First-principles data

When the (100) Cd₂ZnS₂Se surface (space group I4̄m2) (6.1 Å thin film) is calculated with PBEsol+D3, the ionization potential (IP) is 5.6 eV.